Simulation summary

GaMo$_{4}$S$_{8}$ (gallium molybdenum sulfide) (F$\bar{4}$3m, #216) by r²SCAN → ΔH$_{f}$ -0.9 eV/atom